Calculated properties

Crystal, Space group, System, Method, Remark, Result, experiment
Tl2TaTi3C2, P3m1, -, r2SCAN meta-GGA, -, elastic constant C33 245.3 GPa; elastic constant C44 86.36 GPa; Poisson's ratio (Hill average) 0.238; longitudinal speed of sound in a polycrystal 5.048 km/s; transverse speed of sound in a polycrystal 2.960 km/s; elastic Debye temperature 393.1 K, -
Hg2Mn2MgTe5, Cm, ferromagnetic order, AM05, -, net moment 1.00 μB/atom, -
GaAgMg2Te3Se, P1, -, HSE06 hybrid DFT, -, volume 30.5 Å³/atom, -
lutetium dicarbide (LuC2), C2/c, using the GdC2 cell parameters, HSE06 hybrid DFT, -, theoretical band gap 0.00 eV, "unstrained LuC2 (I4/mmm): band gap 0 eV (a metal, no gap)"
PdAu2, Fmmm, -, MVS, -, theoretical band gap 0.00 eV, -
Li6TiY2, P6/mmm, -, GGA-PBEsol, doubtful, net moment 0.23 μB/atom, -
SnPbK2GeS4, Cm, -, PET-MAD-S 1.6 (machine-learned potential), -, energy of formation -0.83 eV/atom, -
BiSnCu2In, C2/m, -, GGA-PBEsol, -, volume 21.3 Å³/atom, -
ZnInN, P4/nmm, -, rev-vdW-DF2, -, density of states within about 0.2 eV of the Fermi level 0.350 states/eV per atom, -
LaKBr4, P4/mmm, -, BEEF-vdW, -, bulk modulus 23 GPa, -
ZrV3S3Se5, Cm, -, r2SCAN+D3(BJ), -, net moment 0.27 μB/atom, -
Zn2Hg3S5, I-4m2, -, MS-PBEl, -, hole mass (harmonic mean over directions) 0.174 m_e, -